DFT results

Within PBEsol (partly with r2SCAN force constants) + T-matrix and Boltzmann transport, a Cu_Si center in 3C-SiC (charge state 0, 3 unpaired spins, defect concentration 1e20 cm⁻³) (remark: the same calculation in r2SCAN missed its lab check; leaves out scattering by the defect's spin or reorientation; may not be converged in the phonon mesh; from a small supercell, whose images affect the defect strongly) is found to have a suppression of the phonon thermal conductivity at 300 K of 55 % and an increase in thermal resistivity at 300 K of 2.5 m K/kW.